With r2SCAN+U, we obtain for K2MoF6 (P-3m1) an effective density of states at the valence band edge at 300 K of 7e+20 cm⁻³, a splitting between the top valence band and the next same-spin band of 0.00 eV and a splitting between the highest spin-up and highest spin-down valence states of 2.98 eV.
With r2SCAN+U, we obtain for Mn2ScInO6 (R3) an effective density of states at the valence band edge at 300 K of 7.7e+19 cm⁻³, a splitting between the top valence band and the next same-spin band of 0.19 eV and a splitting between the highest spin-up and highest spin-down valence states of 2.04 eV.